Simulation summary

When Ca₆Si₂SO in C2/m, #12 is calculated with r²SCAN+rVV10 (remark: doubtful: it includes the strain energy of another functional's geometry), the ΔH_mix relative to Ca₃SiO (Imma) and Ca₃SiS (Imma) is 38.02 meV atom⁻¹.